a supported 2-atom Re cluster on hydroxylated m-HfO2(-111) bearing 2.3 terminal and 2.3 bridging OH groups per square nanometre (putative ground state, reactive adsorption included) was studied in PBEsol (remark: the same calculation in r2SCAN+rVV10 missed its lab check; it reacts with the surface, and a lower structure may well be missing), where its energy per atom relative to the bulk metal equals 4.23 eV and its average energy per atom needed to remove all atoms of the cluster from the surface to vacuum as free atoms equals 4.56 eV.

a 3-atom Pd cluster on Si(100)-(2×1):H with one H on each dimer atom (putative ground state, reactive adsorption included) was studied in r2SCAN+rVV10 (remark: this method missed its lab check; an atom lies within the surface; it reacts with the surface, and a lower structure may well be missing; this method wrongly makes the bulk metal magnetic), where its energy per atom relative to the bulk metal equals 0.35 eV.